First-principles data

Si self-diffusion along the Σ9 (114)[1-10] symmetric tilt grain boundary in diamond-cubic Si, defect charge 0
functional: DFT (PBEsol)
remark: not checked against measurements
formation energy of the Si vacancy: 2.39 eV
formation energy of the Si self-interstitial: 1.85 eV